With rev-vdW-DF2//r2SCAN+rVV10, we obtain for the reaction O(surface) + 2 HF(g) → 2 F(surface) + H2O(g) on initially bare α-MoO3(010), after replacing 3.1 O per nm² by 2 F each (1.29 nm² cell) (remark: not checked against measurements; a rebuilt layer, which a real surface needn't reach; the slab may be too thin) a mean reaction energy between zero coverage and this coverage of -0.31 eV and an average ΔE of reaction over the coverage range from 1.5 per nm² to the present coverage of -0.42 eV.
Calculations on the reaction HCl(g) → HCl(surface, split or whole) on initially bare Si0.5Ge0.5(100), with buckled dimers (p(2×2)), after adsorbing 1.6 HCl per nm² (1.23 nm² supercell) with HSE06//r2SCAN+rVV10 (remark: r2SCAN+rVV10 missed its lab check on metals; one random arrangement of the alloy) yield a mean reaction energy between zero coverage and this coverage of -2.27 eV and an average ΔE of reaction over the coverage range from 0.8 per nm² to the present coverage of -2.27 eV.